First-principles data

| Crystal | System | Functional | Remark | EB(C 1s) (adsorbate-free surface E_vac = 0, calibrated to one experimental line) [eV] |
|---|---|---|---|---|
| a-SiO2 with OH coverage of 4.1 nm⁻² | C atom (in C4H12NSi; bonded to 3 H and Si; one of 2 alike) of the adsorbed product of the step O-H* + SiMe2(NMe2)2 → O-SiMe2(NMe2)* + HNMe2, coverage 0.69 per nm² | r²SCAN ΔSCF on r²SCAN+rVV10 geometries | its lab check passed, but had no case like this; one small patch, and a learned potential made the glass; the surface is metastable, as it has a lower form; the product may have lower forms | 289.98 |